Simulation summary

Compound & Symmetry & Case & Theory & Result \\
\hline
PtGe2 (platinum digermanide) & Pnnm & neutral Pt on the Ge site (Pt_{Ge}), 24-atom host supercell & PBEsol & average outward relaxation of the first-neighbor shell around the defect 0.105 Å; displacement d_max of the most displaced host atom 0.274 Å \\
ZrB2 & - & (11-20) film, about 8 Å thick, with Sc for the outermost Zr & WC & density of states N(E) averaged over approximately EF ± 0.2 eV 0.386 states/eV per atom \\